Simulation summary

[PBEsol] Ti diffusion in bulk fcc Rh (remark: the same calculation in r2SCAN missed its lab check): energy of the substitutional Ti above the most stable state of Ti there = 0.00 eV, energy of the pair of substitutional Ti and a vacancy on Rh sites above the most stable state of Ti there = 1.97 eV
[RPBE] Ti diffusion along the coincidence interface of Ru(0001) with N-terminated TiN(111), matched at 16:13 surface cells, rotated by 13.9°, TiN strained by 0.3% and 0.3% (remark: the same calculation in r2SCAN missed its lab check; an idealized interface): energy of the substitutional Ti above the most stable state of Ti there = 0.00 eV, energy of the pair of substitutional Ti and a vacancy on Ru sites above the most stable state of Ti there = 0.85 eV